Computed values

We ran r2SCAN+U on Mg14ZnFeO16 [#47] and found that its minimum magnesium–oxygen bond distance d_min is 2.06 angstrom, its minimum zinc–oxygen bond distance d_min is 2.08 angstrom and its minimum iron–oxygen bond distance d_min is 2.10 angstrom.

When LaCrMnC2 [#119] is calculated with r²SCAN, the main component V_zz of the EFG tensor at La is -16.9 ×10²¹ V/m², the asymmetry parameter of the electric field gradient at La is 0.00, the magnitude of e²qQ/h at the La site is 84.1 MHz, the highest La NQR frequency is 18.0 MHz, the main component V_zz of the EFG tensor at Cr is 3.33 ×10²¹ V/m² and the asymmetry parameter of the electric field gradient at Cr is 0.00.